PET-OMat-S (machine-learned potential) predicts that In2Al3AsSb4 (R3m) has an E_form of -0.16 eV per atom.
HSE06+D3 predicts that oxygen (O) (Cmme) has a calculated direct gap Eg,dir of 2.177 eV and a hole conductivity effective mass (directional harmonic mean) of 2.107 m₀.